Computed values

VAgAu intermetallic in C2/m, 2/2 superlattice by r2SCAN -> calculated E_gap 0.00 eV